Calculated properties

Q: What does r2SCAN + SOC give for n-type carriers in CsRb2PdF5 (space group P4/mbm) (remark: The electrons are so heavy that they may hop rather than move in bands, which the calculation assumes)?
A: The thermopower at room temperature for a doping level of 1e+18 cm⁻³ is -798 uV/K, the thermopower at room temperature for a doping level of 1e+19 cm⁻³ is -600 uV/K, the thermopower at room temperature for a doping level of 1e+20 cm⁻³ is -401 uV/K and the thermopower at room temperature for a doping level of 1e+21 cm⁻³ is -195 uV/K.

Q: What does r2SCAN meta-GGA give for LaTaO4 (space group Cmc21)?
A: The elastic modulus c44 is 58.6 GPa, the elastic modulus c55 is 105 GPa and the elastic modulus c66 is 57.9 GPa.